Calculated properties

monoclinic LaBO3, B interstitial by r²SCAN with HSE06 band edges (remark: further charges may be stable) -> transition level below conduction band (+3/+1) 3.07 eV
AgNbO(SeO3)2 (100) [#63], top layer Se, then O, from the bulk band edges by r²SCAN+rVV10 -> ionization potential 5.0 eV
Ba7Ge6 (001) [#62], top layer 6 Ba, then Ge, Ge and BaGe2 by r2SCAN -> surface energy 0.7 J/m2
Bi3NbO7 (010) [#20], top layer O (out of 4 O), then 2 Bi, 3 O (out of 4 O) and 2 O, from the bulk band edges by r2SCAN -> electron affinity 2.7 eV
ZnSiAsP [I212121], (001) surface, ending in half a plane of As over ZnSi, from the bulk band edges by HSE06 -> ionization potential 5.9 eV
Ba4AgAuO6 [Cmcm], N on O's site, site 8e at 0.15 0 0, in the growth that favours it most by r²SCAN with HSE06 band edges -> formation energy with Fermi level at valence band top (charge +2) 3.32 eV, formation energy with Fermi level at valence band top (charge +1) 3.70 eV, formation energy with Fermi level at valence band top (charge 0) 4.24 eV, formation energy with Fermi level at valence band top (charge -1) 5.71 eV
AgNTe2 (110) [#65], top layer half a plane of Te, then Ag, pattern: 2 of 2 that end so by r²SCAN+rVV10 -> work function 5.0 eV
Ti7SiN8 [#225], dilute limit of Ca doping by r2SCAN (remark: it replaces Si) -> heat of solution at saturation -0.97 eV, change of volume 9.7 Å³ per solute atom
B2 RuGa [Pm-3m], (100) surface, ending in Ga over Ru and, on the other side, ending in Ru over Ga by r2SCAN -> mean surface energy 2.50 J/m², mean tensile surface stress averaged over directions -0.7 N/m
MoO2Cl2 [#25] by r²SCAN+rVV10 -> layer electron affinity 6.44 eV, layer thickness between outermost nuclei 4.53 Å, layer spacing in the crystal 7.97 Å, shortest contact between layers 3.44 Å
CeAg2Ge2 [I4/mmm], (101) surface, ending in Ag over Ge and, on the other side, ending in Ce over Ag by r2SCAN -> mean surface energy 1.25 J/m², mean tensile surface stress averaged over directions 0.4 N/m
MoCoB [#62], dilute limit of Sb doping by r2SCAN (remark: it replaces Mo) -> heat of solution at saturation 3.59 eV, change of volume 4.3 Å³ per solute atom